Computed values

Calculations on the reaction CHCHCCHCCHCH* → CHCHCCHC* + C2H2* on Al/Cu-terminated η2-CuAl(001) (axes b < c < a) with RPBE//rev-vdW-DF2 yield a forward activation barrier from the adsorbed reactant of 2.31 eV.
Calculations on an ordered monolayer of the thiol C12H10S (R-SH → RS* + H*, R = biphenyl-4-yl, H* on a surface anion) on pristine GaN(10-10) with optB88-vdW on rev-vdW-DF2 geometries (remark: not checked against measurements; a small difference, which magnifies errors) yield a reaction energy per additional molecule as coverage goes from 2.43 to 3.04 nm⁻² (negative if favourable) of -3.6 eV and a reaction energy per additional molecule as coverage goes from 3.04 to 4.06 nm⁻² (negative if favourable) of -3.6 eV.
With rev-vdW-DF2//r2SCAN+rVV10, we obtain for the reaction OH* + N2H4 → NHNH2* + H2O (surface group's replacement) on hydroxylated hexagonal La2O3(0001) with a surface OH concentration of 10.0 × 10¹⁴ cm⁻² (1.20 nm² slab cell) (remark: not checked against measurements; the barrier may be largely the molecule's release from another site; the saddle may be that of another motion) an activation energy from the adsorbed state of 1.08 eV, a transition state energy with respect to the isolated reactants of 0.33 eV, a reverse activation barrier measured from the adsorbed final state of 0.07 eV and an overall barrier height, largest energy difference between any state and a later, higher one, counting desorption of 1.51 eV.
With optB88-vdW on rev-vdW-DF2 geometries, we obtain for an ordered monolayer of the aminosilane C8H21NSi (O-H* + R-SiMe2(NMe2) → O-SiMe2R* + HNMe2, R = butyl) on hydroxylated wurtzite ZnO(0001), with 5.6 bridging OH per nm² (remark: this kind of calculation missed its lab check; the polar slab has an unscreened field) a packing density with the lower energy per molecule (2.22 vs. 2.77) of 2.77 molecules/nm².
With DFT (r2SCAN), we obtain for a Ga atom (with a share of the trapped electrons; neighbours O at 1.93, 1.97, 2.04 and 2.25 Å; nearest metal Ga at 2.38 Å; 4.48 Å from the defect) at interstitial H (charge -1; as a hydroxyl; nearest metals Ga at 2.1 Å, Ga at 2.3 Å, In at 2.4 Å, Zn at 2.7 Å and Zn at 3.2 Å) in In-Ga-Zn oxide (amorphous, 2:3:1 metal atomic ratio) (remark: not checked against measurements; a learned potential made the glass; the structure isn't a minimum in HSE06; metals trap two of the electrons, and in HSE06 such forms are almost never as stable as charge +1; without the cell's charged background, about 0.2 eV higher per unit of positive charge; with the core hole its sign may differ) an initial-state Ga 1s binding energy relative to the average for gallium in the defect-free film of -0.02 eV and an initial-state Ga 1s core-level binding energy shift relative to the same atom in the defect-free structure of -0.56 eV.
Calculations on an ordered monolayer of the phosphonic acid C6H6F9O3P (R-PO(OH)2 → RPO3H* + H*, R = 1H,1H,2H,2H-perfluorohexyl, H* on a surface anion) on pristine AlN(10-10) (surface density 2.16 molecules per nm², 1 in each cell) with rev-vdW-DF2 (remark: this kind of calculation missed its lab check; protons moved, so the layer isn't quite the equation's product) yield a monolayer height, measured from the uncoated surface's highest atom to the molecules' highest atom with H omitted of 7.8 Å.
Calculations on gaseous tBu (name: tert-butyl radical) with binary-encounter-Bethe (BEB) theory on G0W0 levels//ωB97X-D3(BJ) (remark: not checked against measurements) yield a total electron-impact ionization cross section Q_ion(50 eV) of 11.5 Å², a total electron-impact ionization cross section Q_ion(70 eV) of 12.0 Å², a total electron-impact ionization cross section Q_ion(100 eV) of 11.6 Å², a total electron-impact ionization cross section Q_ion(200 eV) of 9.09 Å², a total electron-impact ionization cross section Q_ion(500 eV) of 5.26 Å² and a total electron-impact ionization cross section Q_ion(1000 eV) of 3.17 Å².
With hybrid DFT (HSE06), we obtain for Ni_Zr in monoclinic ZrO2 [P21/c] (M_tot = 2 μ_B at q = -2, M_tot = 1 μ_B at q = -3) (remark: the carrier changes its orbital on the way; one vibration describes it poorly; from an extrapolated curve; such barriers missed their lab check, and real ones can be far lower) a Marcus-theory energy barrier to electron capture, initial charge -2 of 0.30 eV.
With r2SCAN with HSE06 band edges, we obtain for Te_As in cubic Al8SbAs7 [F-43m] (ordered alloy, 24g site, CN = 4 (Al), mean bond 2.47 Å) (remark: a further charge may be stable; this method missed its lab check) a max. stable charge state q of 1 e and a minimum stable charge state of 0.00 e.
Calculations on the reaction ScCl3(thf)(g) + e⁻ → ScCl3⁻(g) + THF(g) (thf: tetrahydrofuran) with r2SCAN-D4//ωB97X-D3(BJ) (remark: not checked against measurements) yield a thermochemical threshold E_th(0 K) of -0.19 eV.
Calculations on a Si DB with three O nearest neighbours near the Si(001)/SiO2 interface (model #3) (3.6 Å into the amorphous SiO2 from interface 2, total charge 0, reaction: Si-H + NH3 → Si-NH2 + H2) with DFT (r2SCAN) (remark: one path at one site in one model; the reactants have a lower arrangement; not checked against measurements) yield an energy of the initial state with respect to a lone neutral passivated site and a free NH3 molecule of -0.01 eV.
Calculations on the reaction Ni(EtCp)2(g) + 4 AlH3(N(CH3)3)(g) → NiAl3(s) + Al(EtCp)(g) + EtCpH(g) + 4 N(CH3)3(g) + 11/2 H2(g) (EtCpH: 1-ethylcyclopentadiene) with optB88-vdW//rev-vdW-DF2 (remark: this method missed its lab check, putting depositions too far uphill) yield an electronic contribution to the reaction energy of -1.07 eV, a ΔG at 200 °C with each gas at 1 bar of -5.07 eV, a ΔG at 300 °C with each gas at 1 bar of -5.86 eV and a ΔG at 400 °C with each gas at 1 bar of -6.65 eV.
Calculations on diffusion of the Ti self-interstitial along the coincidence interface of C54 TiSi2(001) with two sheets of graphene (matched at 1:4 surface cells, rotated by 0.1°, graphene strained by -2.8% and -3.4%, with a the shortest axis and c the longest) with rev-vdW-DF2 (remark: the same calculation in r2SCAN missed its lab check; an idealized interface; the defect's lowest form includes an antisite, and might come apart; a path might leave an antisite behind) yield a migration barrier in the easiest direction minus the bulk's, plus the segregation energy of -1.91 eV.
With r2SCAN-D4/SMD//B3LYP-D4, we obtain for Si–N bond cleavage in the silicon oxynitride cluster model Si(OSiH3)(NH2)2-NHSiH3 by H3PO4 together with H3O⁺ in aqueous solution (3 more waters included explicitly, 1 mol dm⁻³ etchant with its components already associated, proceeds associatively) (remark: this method missed its lab check; the change with temperature is unreliable; probably overstates the barrier, as another protonated group would leave first; ωB97M-V's Si-N barriers are far below those from measured etch rates) a log10(k_Eyring/s⁻¹) per bond at 80 °C with 1 mol/L pre-associated etchant of 7.2 and a log10(k_Eyring/s⁻¹) per bond at 160 °C with 1 mol/L pre-associated etchant of 8.2.
With optB86b-vdW on r2SCAN geometries, we obtain for Be_N in tetragonal Ta4N5 [I4/m] (most stable of the symmetry-inequivalent sites) (remark: not checked against measurements) a dissolution energy of Be with bulk Be and N2 as reference states of 3.21 eV.
Calculations on an antiparallel bilayer of CdI2-type ZnBr2 on ZrSe2 sliding from AbC AcB to AbC BaC stacking (stacking sequence read from the bottom up, capital letters denote anions, lattice-matched by strain) with r2SCAN+rVV10 (remark: not checked against measurements; rough, as the fitted sliding curve is poor) yield an E_b for sliding out of AbC AcB stacking of 17.33 meV per unit cell, a sliding barrier per area out of AbC AcB stacking of 1.413 meV Å⁻² and an E_b for sliding out of AbC BaC stacking of 7.90 meV per unit cell.
With r2SCAN on HSE06 geometries, we obtain for the S_As-H_i complex in GaAs (charge +1, spin 1/2, about C3v symmetry, nucleus: As with 4 Ga at 2.42 to 2.46 Å, 3.64 Å from the atom with the most spin, mean of 3 alike) (remark: this charge is never the stable one) a quadrupole coupling constant e²qQ/h of ⁷⁵As of 11.9 MHz and a spin-up minus spin-down electron count in the atom's Voronoi cell of 0.004 electrons.
With r2SCAN + transition-state theory, we obtain for interstitial hydrogen in amorphous In2O3 (independent structural model 7 with 180 atoms) (remark: a learned potential made the glass; the activation energy is too high, to judge by measurements) a log₁₀ D_q (cm² s⁻¹), q = +1, at 100 °C of -20.1, a log₁₀ D_q (cm² s⁻¹), q = +1, at 200 °C of -16.3 and a log₁₀ D_q (cm² s⁻¹), q = +1, at 300 °C of -13.8.
Calculations on F at the Rh(111)/α-quartz SiO2(0001) coincidence interface with O-terminated SiO2 (area per solute 0.81 nm², supercell with 13:4 surface cells, rotation angle 13.9°, in-plane strains in SiO2 of -1.5% and -1.5%) with RPBE (remark: the same calculation in r2SCAN missed its lab check; an idealized interface, with no sites tried inside the SiO2; a lower, rearranged form isn't counted; the fracture surfaces are metastable; the bare oxygen-rich face may have a lower form) yield a Rice-Wang change in cleavage work per impurity atom (negative when embrittling), impurity left on the Rh side of the cleaved interface of -1.40 eV.
Calculations on the reaction Al(CH3)2Cl* + ZrI4* → Al(CH3)2ClI* + ZrI3* on Al-terminated D023-ZrAl3(110) with harmonic transition-state theory on optB88-vdW//rev-vdW-DF2 (remark: the same calculation in rev-vdW-DF2 missed its lab check on barriers; only an estimate, as no saddle converged) yield a base-10 logarithm of the per-site forward rate constant in s⁻¹ at 200 °C and unit coverages of 3.8, a base-10 logarithm of the per-site forward rate constant in s⁻¹ at 300 °C and unit coverages of 5.5, a base-10 logarithm of the per-site forward rate constant in s⁻¹ at 400 °C and unit coverages of 6.7 and a log10 of the reverse rate constant in s⁻¹ at 300 °C, per site at unit coverages of 8.7.
Calculations on interstitial B in Ta [P42/mnm] (most stable site, B next to 7 Ta, B taken from α-rhombohedral B) with PBEsol on rescaled r2SCAN geometries (remark: the same calculation in r2SCAN missed its lab check on heats of solution) yield an E_sol (no ZPE) of -0.36 eV.
With ωB97X-D3(BJ), we obtain for the MoHF5 + SiH4 → MoH2F4 + SiH3F ligand-exchange transition state in the gas phase (via the spin-singlet route) a breaking molybdenum–fluorine bond distance of 2.07 Å, an order of the breaking molybdenum-fluorine bond from Mayer analysis of 0.41, a breaking silicon–hydrogen bond distance of 1.68 Å, an order of the breaking silicon-hydrogen bond from Mayer analysis of 0.42, a d(Mo–H) of the forming bond of 1.81 Å and a Mayer bond order of the developing molybdenum–hydrogen bond of 0.53.
With PBEsol ΔSCF on r2SCAN geometries, we obtain for N on C's site next to N on C's site in 4H-SiC [P63mc] (4H polytype, charge 0, on the C site with 4 Si at 1.89 Å and the C site with 4 Si at 1.88 to 1.90 Å, atom: N with 4 Si at 1.82 to 2.02 Å, part of the defect) (remark: such values missed their lab check) a N 1s binding energy minus that of nitrogen substituting for carbon in charge state +1 of -0.93 eV.
With ωB97M-V//ωB97X-D3(BJ), we obtain for the homogeneous gas reaction in which WH3Cl3 and BH3 swap ligands to yield WH4Cl2 and BH2Cl (remark: not checked against measurements) a ΔH of reaction at 298 K of 4.3 kJ/mol, a ΔG_r at 1 bar and 100 °C of -5.4 kJ/mol, a ΔG_r at 1 bar and 200 °C of -8.1 kJ/mol, a ΔG_r at 1 bar and 300 °C of -10.7 kJ/mol and a ΔG_r at 1 bar and 400 °C of -13.4 kJ/mol.